Task: estimate the rev-vdW-DF2//r2SCAN+rVV10 result for pivalic acid adsorbed on model SiOCH: methylated a-SiO$_{2}$, 2.8 Si-CH$_{3}$ nm⁻², 1.4 OH nm⁻² (1.45 nm² cell) (remark: not checked against measurements; one patch of a glass that a learned potential made; the slab may have a lower form).
Answer: molecular ΔE$_{ads}$ (negative for binding) -0.82 eV

Q: What does optB88-vdW//r2SCAN+rVV10 give for RuO4 adsorbed on a full inhibitor layer of 2,2,6,6-tetramethyl-3,5-heptanedione (enol) (bound by Hthd → C11H19O2* + ½ H2; 1.9 per nm²), less one molecule per cell, on Ru (0001), bare (1.57 nm² cell) (remark: not checked against measurements; the adsorbed precursor has a lower state, perhaps behind a barrier)?
A: The molecular ΔE$_{ads}$ (negative for binding) is -4.53 eV.